Calculated properties

NiPt in R-3m, rhombohedral
functional: HSE06
magnetization M: 0.59 μB per atom
expt.: NiPt (disordered, Fm-3m): saturation moment per atom 0.25 μB (disordered, vibrating sample magnetometer)

MnLiCsTe2 in I-4m2, tetragonal
functional: LAK
remark: not the ground state
magnetization M: 1.00 μB per atom

ZrVS3Se in P3m1
functional: SCAN+rVV10
magnetization M: 0.17 μB per atom

CaMo2O4 in I41/amd
functional: rSCAN
magnetization M: 0.00 μB per atom

Fe6Ga3AlV2 in Immm
functional: PBEsol
magnetization M: 0.10 μB per atom

NiFePt2Ca4N2 in I4/mmm, tetragonal, +1.6% (001) biaxial strain
functional: r2SCAN+rVV10
magnetization M: 0.20 μB per atom

Mn2Ba3O8 in R-3m, rhombohedral
functional: HISS
magnetization M: 0.31 μB per atom

hexagonal Gd2O3, -2.4% (10-10) biaxial strain
functional: TASK
magnetization M: 2.80 μB per atom

YMn2Ga2C in P4/mmm, -3% uniaxial strain along [100]
functional: HSE06
magnetization M: 0.95 μB per atom

Au5V in P2/m, monoclinic, -0.75% (001) biaxial strain
functional: r2SCAN
magnetization M: 0.00 μB per atom

CoTa in Pm-3m, cubic
functional: rev-vdW-DF2+SOC
remark: not the ground state
magnetization M: 0.84 μB per atom

Sc5Cr in Cmmm
functional: LDA
remark: not the ground state
magnetization M: 0.54 μB per atom